gaseous RuO, name: ruthenium monoxide
functional: CCSD(T)//ωB97X-D3(BJ)
remark: not checked against measurements; a ground state's spin is unsure; spin-contaminated
adiabatic ionisation energy: 8.53 eV